First-principles data

Ca2CdO3 (space group C2/m)
functional: SevenNet-l3i5 (machine-learned potential)
Hill shear modulus: 53.30 GPa
Young's modulus E in the Hill approximation: 137.1 GPa
max. Γ phonon freq. (computed cell): 435.5 cm^-1
relative energy E<sub>rel</sub> (reference: Immm ordering): -0.729 meV atom⁻¹
Voigt-Reuss-Hill Poisson ratio ν<sub>VRH</sub>: 0.286
isotropic aggregate V<sub>P</sub>: 6.112 km s⁻¹

CrAsSe (space group Pca2<sub>1</sub>), up-up-down-down antiferromagnetic order
functional: HLE17
total magnetic moment per atom: 0.00 Bohr magnetons per atom